crystal	symmetry	system	method	remark	isotropic ¹¹⁵In hyperfine coupling a [MHz]	axial ¹¹⁵In hyperfine coupling b (A∥ = a + 2b) [MHz]
cubic InP	F-43m	In_P defect, charge -1, spin 1/2, about Cs symmetry, nucleus: In with 3 P at 2.54 to 2.56 Å and 1 In at 2.79 Å, 2.79 Å from the atom with the most spin	DD-PBE0 on HSE06 geometries	the isotropic part lacks core polarization	911	101
cubic In2O3	-	(Mo_In–V_In) defect complex, charge +1, spin 1/2, on the In site with 6 O at a mean 2.18 Å and the In site with 6 O at a mean 2.19 Å, about C1 symmetry, nucleus: In with 6 O at 2.15 to 2.20 Å, 4.51 Å from the atom with the most spin	PBEsol on HSE06 geometries	this charge is never the stable one; the isotropic part lacks core polarization	-40.1	1.91
rutile SnO2	P42/mnm	In on Sn's site next to In on Sn's site, charge +1, spin 3/2, about C1 symmetry, nucleus: In with 6 O at 2.07 to 2.30 Å, part of the defect, 2.29 Å from the atom with the most spin	DD-PBE0 on HSE06 geometries	a lower, rearranged state exists; a state with opposed spins is lower; the ground state is unsure; the isotropic part lacks core polarization	-33.2	-0.71
ZnGaInO4	P2/m	(N_O–N_O) defect complex, Ga and Zn ordered in rows, charge +2, spin 1, on the O site with 2 Ga and 2 Zn at a mean 1.99 Å and the O site with 3 In and 1 Zn at a mean 2.12 Å, about C1 symmetry, nucleus: In with 5 O at 2.08 to 2.31 Å and 1 N at 2.22 Å, 2.22 Å from the atom with the most spin	hybrid DFT (HSE06)	the ground state is unsure; the isotropic part lacks core polarization	210	13.7